Simulation summary

Sr 3d5/2 core electrons in BaSr₃Ti₄O₁₂ (I4mm) was studied in DFT-HSE06, where its E_B referred to the valence-band maximum (VBM) equals 129.78 eV.